r²SCAN+rVV10+SOC predicts that PbCdS₂ (Amm2, orthorhombic) has an enthalpy of formation of -0.5 eV/atom. BEEF-vdW gives Ca₂ZnO₃ (Immm, orthorhombic) an enthalpy of formation of -2.4 eV/atom. rMS-RPBEl gives In₂Al₅As₇ (I4̄m2, tetragonal) (remark: doubtful: it includes the strain energy of another functional's geometry) an enthalpy of formation of -0.4 eV/atom. r²SCAN+D3(BJ)-ATM gives ordered Hg₀.₅Zn₀.₅Se (R3m, rhombohedral) an enthalpy of formation of -0.5 eV/atom. LAK gives TiPdAl (P6₃/mmc, hexagonal) an enthalpy of formation of -0.6 eV/atom. vdW-DF-C09 gives ZrSnPtS₆ (Cm, monoclinic) an enthalpy of formation of -1.0 eV/atom. r²SCAN+D3(BJ) gives Li₂BiSbS₄ (P2/m, monoclinic) an enthalpy of formation of -0.9 eV/atom. DFT-PBEsol gives CdGaAlSTe₃ (P1, triclinic) an enthalpy of formation of -0.5 eV/atom. DFT (LDA) predicts that LuHTeSe (Pm, monoclinic) has an enthalpy of formation of -0.9 eV/atom. DFT-HSE06 gives Sr2LiSi (Amm2) (remark: doubtful: it includes the strain energy of another functional's geometry) an enthalpy of formation of -0.2 eV/atom. DFT-HSE06 gives CuBiW₂O₈ (P1, triclinic) an enthalpy of formation of -1.7 eV/atom. Experiment gives CaCN2 (R-3m) a formation enthalpy of -84 kcal/mol (298 K). DFT-PBEsol gives calcium cyanamide (R3̄m, rhombohedral) an enthalpy of formation of -1.0 eV/atom. PBEsol+D3 predicts that Mg₃Hg₄S₅Se₂ (R3m, rhombohedral) has an enthalpy of formation of -0.8 eV/atom. DFT-HSE06 predicts that CsSbBr6 (R-3) has an enthalpy of formation of -0.9 eV/atom. DFT-HSE06 gives Ru₃InSi₂ (P4/mmm, tetragonal) (remark: doubtful: it includes the strain energy of another functional's geometry) an enthalpy of formation of -0.6 eV/atom. TM predicts that ordered Sn₀.₅Si₀.₅HfO₄ (Immm, orthorhombic) has an enthalpy of formation of -2.9 eV/atom. r²SCAN+D3(BJ) gives VNb₅N₆ (P6̄2m, hexagonal) an enthalpy of formation of -1.3 eV/atom. DFT (LDA) gives CuAu₅ (Cmmm, orthorhombic) (remark: doubtful: it includes the strain energy of another functional's geometry) an enthalpy of formation of 0.0 eV/atom. WC gives Au₂CaSnS₃Te (Cm, monoclinic) an enthalpy of formation of -0.5 eV/atom. r²SCAN+rVV10 predicts that TaIrCo₄ (F4̄3m, cubic) has an enthalpy of formation of -0.2 eV/atom. MS2 gives chromium dinitride (P6₃/mmc, hexagonal) an enthalpy of formation of -0.3 eV/atom. DFT-r2SCAN gives CaNiSn2Ge (I4mm) an enthalpy of formation of -0.4 eV/atom. DFT (LDA) gives Cs3Rb5Te4 (Pm) an enthalpy of formation of -1.1 eV/atom. DFT-HSE06 predicts that La₆As₂SbBiP₂ (C2/m, monoclinic) has an enthalpy of formation of -1.6 eV/atom.